Relaxed structures from a DFT study of interstitial H near the interface of SiO2 on Si0.5Ge0.5(001) strained to Si

They can include metastable forms and reference structures, such as a clean host or a free molecule. Learned potentials proposed many of the starting structures, and made any amorphous part.

A periodic cell (Ge88H13O138Si178, net moment 1 μB), relaxed in HSE06:
417
Lattice="10.8886 10.8886 0 -10.8886 10.8886 0 0.5626 0.159 30.5215" pbc="T T T"
O 2.866 8.135 0.14
O -8.017 8.163 0.144
O -2.521 2.659 0.271
O -2.509 13.552 0.271
Si 1.699 7.056 0.579
Si -6.944 9.324 0.625
Si 3.934 9.297 0.622
Si -6.483 14.951 0.575
Si 4.416 15.042 0.63
Si 1.71 17.968 0.595
Si 1.338 12.091 0.713
Si -9.534 12.155 0.729
Si -3.295 18.244 0.712
Si -1.688 20.012 0.743
Si -3.375 7.336 0.784
Si -1.726 9.091 0.756
Si -3.599 12.414 0.76
Si 7.284 12.411 0.775
Si -1.454 3.774 0.854
Si -1.436 14.661 0.853
Si 2.772 5.279 1.76
Ge 5.688 8.21 1.849
Ge -5.262 8.226 1.945
Si 2.826 16.291 1.877
Si -2.579 5.483 2.024
Ge 0.15 8.199 1.978
Si 2.82 10.845 2.025
Si -8.064 10.876 2.017
Ge -5.163 13.661 2.05
Si -2.57 16.383 2.003
Ge 0.163 19.118 1.98
Si -2.589 10.81 2.118
Si 8.279 10.8 2.13
Ge 5.713 13.667 2.052
Ge 0.089 2.615 2.189
Ge 0.128 13.504 2.17
Ge 4.632 6.288 2.828
Ge -6.675 6.774 3.32
Si 1.536 4.065 3.39
Ge -1.177 6.783 3.448
Si -9.381 9.551 3.439
Si 1.469 9.556 3.442
Ge -6.657 12.267 3.373
Ge 4.212 12.27 3.371
Si 1.549 14.964 3.385
Ge -1.165 17.676 3.431
Si -3.881 4.145 3.48
Si 6.869 9.511 3.478
Si -3.999 9.55 3.48
Si -3.841 15.01 3.469
Ge -1.252 12.149 3.562
Ge 9.605 12.146 3.579
H 3.689 7.485 4.097
Si -8.007 8.177 4.762
Si -2.585 8.192 4.805
Si -8.004 13.642 4.793
Si 2.883 13.652 4.803
Ge -5.291 16.272 4.841
Ge 0.186 16.277 4.845
Ge 5.559 16.323 4.838
Si -2.578 19.072 4.797
Si -2.578 2.764 4.873
Ge 0.189 5.393 4.853
Ge 0.141 10.811 4.94
Ge -5.341 10.892 4.877
Ge 5.533 10.885 4.865
Si -2.548 13.633 4.86
Ge 0.15 21.692 4.93
Si 2.755 8.324 4.954
Ge -3.912 6.818 6.234
Si -6.724 9.514 6.224
Ge -9.34 12.262 6.233
Ge 1.541 12.276 6.241
Si -6.713 14.978 6.233
Si 4.192 14.978 6.239
Ge -3.929 17.724 6.223
Ge 1.573 17.694 6.221
Si -1.219 4.071 6.256
Ge 1.525 6.804 6.284
Si -1.286 9.492 6.281
Si 4.151 9.599 6.308
Ge -3.92 12.28 6.256
Ge 6.958 12.268 6.256
Si -1.225 14.963 6.251
Si -1.279 20.375 6.272
Si -2.577 5.408 7.63
Ge -5.314 8.212 7.64
Ge 5.564 8.223 7.646
Si -8.041 10.85 7.636
Ge -5.314 13.666 7.648
Si -2.593 16.301 7.616
Ge 0.143 19.051 7.636
Ge 0.155 2.741 7.667
Si 2.875 5.423 7.668
Ge 0.11 8.175 7.677
Si -2.6 10.869 7.661
Si 2.833 10.912 7.697
Si 8.294 10.862 7.655
Ge 0.147 13.643 7.672
Ge 5.578 13.662 7.657
Si 2.875 16.311 7.658
Ge -6.709 12.254 9.02
Si -3.908 14.983 9.048
Ge -1.249 17.662 9.034
Si 1.509 20.409 9.038
Si 1.546 4.075 9.058
Ge -1.262 6.772 9.066
Ge 4.201 6.821 9.079
Si -3.942 9.546 9.059
Si 1.502 9.532 9.056
Si 6.948 9.549 9.059
Ge -1.259 12.248 9.077
Ge 9.631 12.244 9.074
Ge 4.179 12.294 9.063
Si 1.544 14.973 9.059
Si 6.987 14.979 9.052
Ge 4.204 17.704 9.073
Si -2.609 8.175 10.422
Si 8.293 8.174 10.405
Si 2.881 2.745 10.455
Ge 0.149 5.387 10.46
Si 2.84 8.217 10.468
Ge 0.134 10.85 10.484
Ge -5.335 10.899 10.451
Ge 5.556 10.902 10.456
Si 8.296 13.647 10.481
Si -2.597 13.652 10.479
Si 2.875 13.663 10.482
Ge -5.277 16.31 10.47
Ge 0.143 16.281 10.454
Ge 5.612 16.308 10.471
Si 2.843 19.101 10.461
Ge 0.141 21.729 10.469
Si -1.297 9.491 11.822
Si 9.597 9.489 11.814
Si -1.232 4.075 11.88
Si 4.221 4.079 11.86
Ge -3.892 6.812 11.887
Ge 1.537 6.78 11.863
Si -6.73 9.583 11.851
Si 4.161 9.587 11.854
Ge -9.329 12.238 11.855
Ge 1.558 12.246 11.864
Ge -3.979 12.295 11.887
Ge 6.913 12.295 11.892
Si -1.234 14.966 11.877
Si 4.223 14.983 11.878
Ge -3.883 17.702 11.876
Ge 1.536 17.669 11.859
Ge 0.061 8.125 13.218
Ge -5.325 8.249 13.199
Ge 5.571 8.249 13.193
Si -2.667 10.809 13.184
Si 8.227 10.806 13.181
Ge 0.063 19.014 13.216
Ge 0.171 2.725 13.253
Si -2.547 5.417 13.294
Si 2.917 5.41 13.261
Si -8.025 10.89 13.329
Si 2.864 10.893 13.332
Ge 0.166 13.619 13.257
Si -2.546 16.307 13.292
Si 2.913 16.31 13.272
Ge -5.341 13.69 13.377
Ge 5.549 13.69 13.383
Ge -1.284 12.144 14.51
Ge 9.608 12.142 14.509
Si 1.589 4.064 14.639
Ge 4.26 6.858 14.628
Si 1.459 9.452 14.558
Si 1.587 14.956 14.643
Ge 4.255 17.754 14.64
Si 1.459 20.339 14.558
Si -3.985 9.54 14.661
Si 6.908 9.538 14.658
Si -3.874 15.039 14.736
Si 7.016 15.038 14.741
Ge -1.254 6.785 14.766
Ge -6.726 12.289 14.831
Ge 4.162 12.288 14.836
Ge -1.252 17.674 14.764
Si 0.048 10.728 15.866
Si 10.939 10.727 15.865
Si 2.798 8.175 15.974
Si 8.37 13.549 15.961
Si -2.521 13.552 15.961
Si 2.795 19.071 15.984
Ge 0.246 5.38 16.072
Ge -5.072 5.721 16.119
Ge 5.818 5.721 16.116
Si -2.644 8.24 16.08
Si 8.249 8.241 16.078
Ge 0.245 16.272 16.076
Si 3.006 2.998 16.22
Ge -5.272 10.885 16.175
Ge 5.619 10.88 16.174
Si 3.004 13.886 16.223
O 1.084 0.885 16.583
O 1.078 11.774 16.588
Si -0.81 3.611 17.23
Si -0.813 14.503 17.232
Si 4.229 4.607 17.349
Si 1.826 6.576 17.382
Si -6.907 9.612 17.372
Si 3.983 9.6 17.366
Si -1.461 9.755 17.358
Si 9.431 9.754 17.358
Si -3.575 12.059 17.412
Si 7.314 12.054 17.411
Si 4.227 15.494 17.351
Si 1.827 17.467 17.387
Si 0.801 2.008 17.716
O 2.29 2.663 17.71
Si 0.795 12.898 17.72
O 2.285 13.552 17.713
Ge -3.95 7.183 17.782
Ge 6.945 7.181 17.779
O 3.068 5.64 17.899
O -2.474 10.939 17.899
O 8.416 10.936 17.9
O 3.068 16.529 17.901
H 3.074 10.559 18.049
H -7.813 10.573 18.057
H -1.237 4.017 18.58
O -5.871 14.862 18.622
H -1.245 14.908 18.58
O 5.016 14.858 18.624
O 1.099 7.203 18.693
O -0.9 8.95 18.672
O -4.08 12.906 18.71
O 6.806 12.901 18.708
O 1.103 18.09 18.701
O -0.897 19.838 18.672
Si 5.341 8.55 18.898
Si -5.551 8.556 18.901
O 0.324 1.225 19.047
O 0.318 12.119 19.051
O -3.343 4.473 19.413
Si -0.253 7.668 19.43
Si -4.568 14.295 19.378
Si 6.321 14.291 19.376
O -3.344 15.367 19.423
Si -0.251 18.557 19.433
O -1.292 6.414 19.468
O -1.289 17.302 19.47
Si -2.871 6.02 19.652
O -4.946 9.844 19.741
O 5.938 9.845 19.733
Si -2.868 16.913 19.658
O -6.13 7.533 20.052
O 4.777 7.524 20.053
Si 0.044 1.246 20.631
Si 0.043 12.135 20.637
O 0.169 8.149 20.913
O -5.044 13.995 20.874
O 5.847 13.992 20.874
O 0.167 19.039 20.916
O -1.542 12.075 21.012
O 9.346 12.075 21.001
O 0.68 2.612 21.175
O -3.134 6.311 21.239
Si -5.234 10.404 21.237
Si 5.652 10.405 21.229
O -10.174 10.786 21.24
O 0.715 10.784 21.241
O 0.68 13.5 21.182
O -3.127 17.213 21.244
O -6.224 11.673 21.295
O 4.66 11.673 21.288
O -7.624 13.847 21.53
O 3.267 13.851 21.528
Si -6.31 7.671 21.658
Si 4.591 7.668 21.659
Si -6.163 13.227 21.74
Si 4.725 13.226 21.737
O -3.831 10.886 21.848
O 7.055 10.889 21.834
O 1.607 4.969 21.902
Si 0.062 9.442 21.873
O 1.61 15.857 21.911
Si 0.059 20.334 21.873
O 3.069 7.262 22.006
O 3.057 18.159 22.014
Si 1.791 3.351 22.072
O -5.939 9.198 22.067
O 4.952 9.199 22.061
O -1.516 9.712 22.13
O 9.369 9.716 22.125
Si -2.278 11.137 22.122
Si 8.607 11.141 22.11
Si 1.794 14.239 22.076
O -5.345 6.678 22.477
O 5.556 6.684 22.491
Si -3.854 6.103 22.679
Si -3.84 16.998 22.687
Si 2.349 6.071 22.824
Si 2.341 16.965 22.832
O -3.893 4.548 23.144
O -3.875 15.439 23.138
O 0.806 9.159 23.267
O -5.651 13.41 23.265
O 5.231 13.404 23.265
O 0.799 20.054 23.27
O 8.744 11.839 23.55
O 1.517 2.835 23.573
O 3.482 5.231 23.613
O -2.137 11.831 23.563
O 1.528 13.72 23.578
O 3.481 16.143 23.63
O 1.364 6.695 23.93
O -3.148 6.951 23.862
O 1.339 17.584 23.927
O -3.132 17.84 23.876
Si -4.659 14.384 24.096
Si 6.218 14.378 24.102
H 1.961 3.246 24.319
H 1.971 14.134 24.322
Si 0.688 8.065 24.444
Si 0.686 18.963 24.45
O -0.842 7.743 24.748
O -0.844 18.669 24.785
O -3.659 13.447 24.946
O 7.223 13.442 24.947
Si -2.775 12.094 25.012
Si 8.111 12.092 25.002
Si 3.94 5.115 25.145
Si -2.274 7.212 25.196
O -5.532 15.245 25.15
O 5.343 15.226 25.165
Si 3.936 16.002 25.16
Si -2.272 18.111 25.218
O 7.217 10.802 25.445
O -3.673 10.807 25.456
O 2.771 4.22 25.829
O 4.07 6.577 25.798
O 1.38 8.629 25.77
O 2.755 15.103 25.822
O 4.082 17.451 25.838
O 1.413 19.518 25.759
O -2.13 5.813 26.012
O -1.539 12.335 26.023
O 9.353 12.334 26.005
O -2.108 16.709 26.026
O -2.902 8.359 26.157
O 7.965 8.358 26.18
O -5.416 8.819 26.214
O 5.456 8.828 26.214
H -8.004 10.602 26.34
Si -3.972 9.541 26.43
Si 6.898 9.551 26.431
H 2.845 10.6 26.372
O 0.8 2.682 26.648
O 0.799 13.554 26.678
Si -6.31 7.657 26.92
Si 4.563 7.652 26.901
Si -8.698 9.445 26.914
Si 2.163 9.429 26.932
Si -0.695 2.238 27.123
Si 2.079 3.545 27.121
Si -0.698 13.114 27.15
Si 2.065 14.448 27.125
O -1.493 3.61 27.471
Si -1.875 5.188 27.481
O -7.604 8.403 27.545
O 3.268 8.386 27.539
O -1.481 14.497 27.492
Si -1.876 16.074 27.496
O -7.711 13.474 27.812
O 3.172 13.52 27.838
O -3.927 10.121 27.947
O 6.918 10.167 27.936
O -5.546 15.007 27.863
O 5.352 15.048 27.927
O -5.445 6.838 28.027
O 5.423 6.806 27.991
O 1.132 20.857 28.02
O 1.666 4.72 28.137
O 1.11 9.935 28.055
O 1.648 15.649 28.108
O -0.646 6.017 28.164
O -5.44 12.289 28.16
O -0.67 16.916 28.207
O -3.235 5.372 28.329
O 5.419 12.356 28.276
O -3.257 16.238 28.311
O -0.5 1.194 28.35
O -0.514 12.053 28.369
Si -6.24 13.66 28.453
Si 4.614 13.731 28.527
Si -4.845 16.306 28.558
Si 6.071 16.346 28.601
Si 11.091 10.794 29.05
Si -4.689 11.103 28.983
Si 6.172 11.119 29.01
Si 0.611 5.515 29.06
Si 0.154 10.747 29.073
Si 0.61 16.414 29.072
O -0.95 9.731 29.7
O 9.996 9.79 29.702
O 1.422 6.717 29.772
O -5.767 10.23 29.823
O 5.09 10.226 29.825
O 1.437 17.599 29.797
H -3.008 18.13 29.807
H -3.098 7.248 29.877
O -3.625 11.814 29.961
O 7.258 11.781 29.996
O -6.33 13.908 30.044
O 0.009 4.491 30.141
O 4.436 14.054 30.104
O 0.038 15.36 30.139
H 2.517 13.128 30.245
O -5.137 16.219 30.151
O 5.803 16.273 30.205
H 2.532 2.393 30.342
O -9.822 11.28 30.316
O 0.977 11.206 30.381

A periodic cell (Ge88H13O138Si178, charge -1), relaxed in HSE06:
417
Lattice="10.8886 10.8886 0 -10.8886 10.8886 0 0.5626 0.159 30.5215" pbc="T T T"
O 2.858 8.147 0.157
O -8.026 8.159 0.153
O -2.523 2.659 0.277
O -2.517 13.557 0.279
Si 1.693 7.068 0.604
Si -6.951 9.316 0.644
Si 3.938 9.303 0.65
Si -6.489 15.015 0.621
Si 4.404 15.031 0.64
Si 1.7 17.965 0.606
Si -1.759 9.092 0.742
Si -9.559 12.123 0.726
Si 1.332 12.13 0.672
Si -3.394 7.332 0.784
Si -3.605 12.423 0.779
Si 7.28 12.413 0.786
Si -3.355 18.226 0.756
Si -1.73 19.994 0.755
Si -1.454 3.772 0.861
Si -1.445 14.666 0.869
Si 2.8 5.357 1.856
Ge 5.639 8.176 1.93
Si 2.816 16.286 1.886
Si -2.577 5.487 2.028
Ge -5.27 8.218 1.959
Ge 0.108 8.21 1.959
Si -8.075 10.869 2.026
Si 2.798 10.884 1.993
Si -2.572 16.382 2.021
Ge 0.141 19.112 1.981
Si -2.6 10.811 2.124
Si 8.283 10.804 2.136
Ge -5.175 13.674 2.058
Ge 5.706 13.666 2.062
Ge 0.103 2.62 2.187
Ge 0.123 13.505 2.169
Ge 4.224 6.692 3.269
Ge -6.681 6.764 3.329
Si 1.529 4.075 3.398
Si -9.395 9.543 3.442
Si 1.421 9.585 3.378
Ge -6.673 12.275 3.379
Ge 4.206 12.262 3.375
Si 1.541 14.959 3.393
Ge -1.174 17.678 3.45
Si -3.876 4.144 3.478
Ge -1.164 6.771 3.454
Si -4 9.543 3.488
Si 6.87 9.525 3.478
Si -3.875 15.041 3.479
H 4.056 9.376 3.579
Ge -1.265 12.159 3.564
Ge 9.615 12.152 3.574
Si 3.131 8.444 4.48
Si -8.014 8.172 4.764
Si -2.575 8.186 4.805
Si 2.885 13.648 4.803
Si -8.006 13.655 4.803
Ge -5.341 16.3 4.84
Ge 5.562 16.317 4.842
Si -2.588 19.08 4.805
Si -2.552 2.783 4.871
Ge 0.244 5.437 4.886
Ge 0.125 10.798 4.932
Ge -5.346 10.893 4.873
Ge 5.552 10.901 4.878
Si -2.572 13.653 4.856
Ge 0.182 16.273 4.851
Ge 0.147 21.693 4.935
Ge 1.73 6.937 6.095
Si -1.192 4.097 6.241
Ge -3.906 6.814 6.232
Si -6.728 9.513 6.222
Ge 1.549 12.248 6.227
Ge -9.34 12.264 6.234
Ge 6.984 12.288 6.245
Si 4.193 14.972 6.241
Ge -3.928 17.706 6.225
Ge 1.571 17.688 6.226
Si -1.27 9.469 6.291
Si 4.182 9.552 6.267
Ge -3.919 12.274 6.256
Si -6.711 14.978 6.255
Si -1.225 14.955 6.255
Si -1.28 20.375 6.277
Si -2.565 5.406 7.626
Si 2.835 5.452 7.621
Ge 0.195 8.122 7.595
Ge -5.311 8.209 7.634
Si -8.041 10.85 7.637
Si -2.588 16.294 7.619
Ge 0.144 19.052 7.639
Ge 0.157 2.75 7.664
Ge 5.57 8.209 7.652
Si -2.59 10.855 7.654
Si 2.843 10.856 7.662
Si 8.296 10.869 7.655
Ge 0.157 13.621 7.658
Ge -5.311 13.658 7.652
Ge 5.59 13.659 7.652
Si 2.879 16.306 7.658
Si 1.559 4.085 9.042
Ge -1.22 6.783 9.022
Si 1.498 9.508 9.034
Ge -6.705 12.249 9.023
Ge 4.183 12.263 9.027
Si 1.546 14.959 9.05
Si 6.994 14.98 9.048
Ge -1.245 17.656 9.034
Si 1.513 20.407 9.039
Ge 4.191 6.798 9.061
Si -3.937 9.542 9.054
Si 6.955 9.542 9.053
Ge -1.255 12.239 9.072
Ge 9.638 12.246 9.07
Si -3.904 14.976 9.051
Ge 4.207 17.702 9.07
Si 2.882 2.748 10.447
Ge 0.153 5.385 10.444
Si -2.584 8.167 10.395
Si 8.3 8.172 10.404
Ge -5.33 10.891 10.45
Ge 5.559 10.895 10.446
Ge 0.15 16.272 10.449
Si 2.847 8.21 10.453
Ge 0.143 10.835 10.467
Si -2.591 13.644 10.476
Si 2.886 13.641 10.458
Si 8.301 13.646 10.478
Ge -5.28 16.307 10.463
Ge 5.619 16.307 10.466
Si 2.848 19.098 10.46
Ge 0.146 21.731 10.469
Si -1.291 9.486 11.811
Si 9.604 9.487 11.812
Si 4.163 9.579 11.844
Ge 1.564 12.236 11.849
Si -1.225 4.076 11.872
Si 4.225 4.074 11.856
Ge -3.875 6.813 11.869
Ge 1.543 6.775 11.851
Si -6.724 9.579 11.852
Ge -9.32 12.238 11.852
Ge -3.973 12.289 11.884
Ge 6.916 12.29 11.883
Si -1.229 14.961 11.874
Si 4.227 14.97 11.86
Ge -3.882 17.697 11.868
Ge 1.541 17.662 11.854
Ge 0.177 2.725 13.246
Ge 0.068 8.121 13.209
Ge -5.312 8.244 13.19
Ge 5.574 8.246 13.186
Si -2.659 10.802 13.178
Si 8.232 10.803 13.177
Ge 0.176 13.612 13.247
Ge 0.069 19.01 13.212
Si -2.541 5.415 13.287
Si 2.919 5.407 13.255
Si -8.02 10.888 13.328
Si 2.869 10.888 13.323
Si -2.544 16.304 13.286
Si 2.921 16.299 13.261
Ge -5.337 13.685 13.374
Ge 5.553 13.686 13.374
Ge -1.275 12.139 14.503
Ge 9.614 12.14 14.503
Si 1.593 4.062 14.637
Ge 4.263 6.856 14.622
Si 1.463 9.449 14.552
Si 1.593 14.951 14.638
Ge 4.264 17.747 14.628
Si 1.464 20.337 14.556
Si -3.979 9.536 14.657
Si 6.91 9.536 14.653
Si -3.87 15.035 14.732
Si 7.02 15.036 14.732
Ge -1.249 6.784 14.759
Ge -6.722 12.286 14.83
Ge 4.165 12.286 14.827
Ge -1.25 17.672 14.759
Si 0.053 10.723 15.862
Si 0.053 21.613 15.863
Si 2.801 8.173 15.971
Si -2.516 13.548 15.954
Si 8.373 13.548 15.954
Si 2.802 19.063 15.976
Ge 0.25 5.38 16.068
Ge -5.068 5.716 16.115
Ge 5.82 5.718 16.112
Si -2.639 8.236 16.077
Si 8.25 8.237 16.076
Ge 0.25 16.269 16.069
Si 3.009 2.995 16.22
Ge -5.266 10.881 16.171
Ge 5.622 10.88 16.168
Si 3.009 13.883 16.22
O 1.083 0.877 16.594
O 1.082 11.765 16.595
Si -0.809 3.612 17.225
Si -0.809 14.501 17.225
Si 4.231 4.605 17.346
Si 4.23 15.492 17.349
Si 1.829 6.575 17.38
Si -6.902 9.604 17.365
Si 3.987 9.602 17.361
Si -1.458 9.752 17.352
Si 9.431 9.753 17.352
Si -3.57 12.056 17.407
Si 7.317 12.056 17.406
Si 1.83 17.463 17.382
Si 0.799 2.009 17.716
O 2.29 2.661 17.711
Si 0.798 12.897 17.717
O 2.289 13.548 17.712
Ge -3.947 7.18 17.781
Ge 6.943 7.18 17.779
O 3.071 5.639 17.9
O -2.469 10.937 17.899
O 8.419 10.937 17.898
O 3.07 16.526 17.902
H 3.079 10.561 18.046
H -7.81 10.563 18.051
H -1.241 4.019 18.573
O -5.868 14.862 18.622
H -1.241 14.908 18.573
O 5.019 14.86 18.625
O 1.102 7.199 18.696
O -0.896 8.95 18.67
O -4.074 12.906 18.707
O 6.813 12.904 18.706
O 1.103 18.088 18.698
O -0.896 19.839 18.67
Si -5.549 8.553 18.899
Si 5.34 8.552 18.898
O 0.324 1.235 19.055
O 0.323 12.124 19.056
O -3.341 4.476 19.423
Si -0.25 7.669 19.429
Si -4.563 14.294 19.374
Si 6.325 14.292 19.375
O -3.34 15.366 19.423
Si -0.25 18.559 19.429
O -1.291 6.416 19.477
O -1.289 17.305 19.475
Si -2.87 6.024 19.659
O -4.95 9.845 19.739
O 5.938 9.845 19.737
Si -2.869 16.914 19.657
O -6.125 7.533 20.056
O 4.767 7.532 20.055
Si 0.043 1.253 20.638
Si 0.042 12.141 20.639
O 0.171 8.153 20.912
O -5.039 13.993 20.872
O 5.851 13.99 20.874
O 0.17 19.044 20.913
O -1.544 12.081 21.012
O 9.346 12.082 21.01
O 0.679 2.618 21.186
O -3.132 6.315 21.248
Si -5.238 10.408 21.233
Si 5.652 10.407 21.232
O -10.175 10.791 21.245
O 0.712 10.789 21.245
O 0.679 13.504 21.189
O -3.13 17.208 21.246
O -6.23 11.677 21.293
O 4.66 11.675 21.294
O -7.622 13.857 21.525
O 3.267 13.855 21.524
Si -6.307 7.675 21.661
Si 4.585 7.674 21.66
Si -6.163 13.232 21.736
Si 4.726 13.23 21.738
O -3.836 10.892 21.842
O 7.055 10.892 21.839
O 1.608 4.973 21.919
Si 0.057 9.446 21.872
O 1.61 15.859 21.919
Si 0.059 20.337 21.873
O 3.064 7.27 22.015
O 3.06 18.16 22.016
Si 1.795 3.355 22.078
O -5.943 9.206 22.066
O 4.95 9.203 22.066
O -1.523 9.715 22.122
O 9.369 9.719 22.126
Si -2.283 11.141 22.117
Si 8.607 11.144 22.117
Si 1.796 14.241 22.079
O -5.34 6.69 22.488
O 5.551 6.688 22.488
Si -3.85 6.112 22.69
Si -3.846 17.001 22.688
Si 2.346 6.08 22.837
Si 2.344 16.968 22.837
O -3.888 15.444 23.148
O -3.896 4.556 23.152
O 0.792 9.164 23.271
O -5.659 13.416 23.264
O 5.227 13.413 23.266
O 0.797 20.054 23.27
O 1.533 2.831 23.578
O 3.484 5.25 23.631
O -2.143 11.832 23.56
O 8.744 11.839 23.558
O 1.537 13.717 23.58
O 3.483 16.144 23.633
O 1.352 6.703 23.937
O -3.143 6.957 23.875
O 1.344 17.59 23.933
O -3.138 17.846 23.874
Si -4.67 14.386 24.103
Si 6.214 14.384 24.107
H 1.973 3.244 24.326
H 1.973 14.133 24.328
Si 0.682 8.076 24.454
Si 0.683 18.966 24.453
O -0.847 7.761 24.775
O -0.847 18.662 24.78
O -3.667 13.445 24.943
O 7.22 13.445 24.947
Si -2.781 12.094 25.01
Si 8.105 12.094 25.009
Si 3.934 5.115 25.164
Si -2.279 7.221 25.217
O -5.543 15.235 25.166
O 5.338 15.229 25.172
Si 3.93 16.005 25.167
Si -2.279 18.115 25.217
O 7.204 10.805 25.442
O -3.681 10.807 25.451
O 2.756 4.216 25.828
O 4.071 6.57 25.831
O 1.392 8.644 25.767
O 2.745 15.113 25.826
O 4.075 17.457 25.836
O 1.402 19.526 25.764
O -2.131 5.822 26.029
O -1.544 12.34 26.015
O 9.341 12.335 26.018
O -2.123 16.714 26.027
O -2.918 8.367 26.173
O 7.963 8.368 26.174
O -5.43 8.825 26.225
O 5.452 8.828 26.226
Si -3.989 9.554 26.439
Si 6.893 9.557 26.437
H -8.026 10.607 26.373
H 2.848 10.612 26.395
O 0.791 2.672 26.664
O 0.791 13.561 26.673
Si -6.321 7.657 26.928
Si 4.561 7.658 26.926
Si -8.717 9.441 26.934
Si 2.159 9.439 26.945
Si -0.705 2.231 27.143
Si 2.062 3.552 27.128
Si -0.706 13.12 27.146
Si 2.06 14.448 27.13
O -1.495 3.612 27.481
Si -1.882 5.19 27.499
O -1.493 14.503 27.484
Si -1.88 16.081 27.498
O -7.619 8.396 27.552
O 3.261 8.392 27.551
O -7.723 13.5 27.829
O 3.17 13.511 27.824
O -3.956 10.161 27.944
O 6.925 10.176 27.936
O -5.553 15.036 27.913
O 5.34 15.038 27.933
O -5.457 6.83 28.027
O 5.427 6.827 28.021
O 1.107 20.839 28.04
O 1.644 4.74 28.122
O 1.092 9.938 28.053
O 1.644 15.638 28.123
O -0.662 6.026 28.188
O -5.471 12.331 28.245
O -0.663 16.919 28.192
O -3.25 5.363 28.333
O 5.407 12.344 28.29
O -3.255 16.25 28.322
O -0.526 12.06 28.362
O 10.374 12.066 28.362
Si -6.274 13.706 28.512
Si 4.603 13.72 28.538
Si -4.837 16.332 28.596
Si 6.056 16.337 28.608
Si -4.707 11.119 29.013
Si 6.173 11.112 29.025
Si 0.604 5.52 29.076
Si 0.137 10.753 29.075
Si 11.051 10.765 29.071
Si 0.604 16.416 29.079
O -0.977 9.742 29.687
O 9.951 9.753 29.701
O 1.433 6.704 29.789
O -5.773 10.222 29.84
O 5.111 10.199 29.832
O 1.436 17.599 29.798
H -3.039 18.117 29.844
H -3.136 7.241 29.88
O -3.628 11.812 29.983
O 7.261 11.789 29.998
O 0.006 4.478 30.138
O -6.425 14.007 30.091
O 4.415 14.046 30.111
O 0.009 15.376 30.143
H 2.392 13.205 30.168
O -5.109 16.255 30.195
O 5.782 16.266 30.207
H 2.501 2.309 30.287
O -9.882 11.234 30.356
O 0.96 11.214 30.377
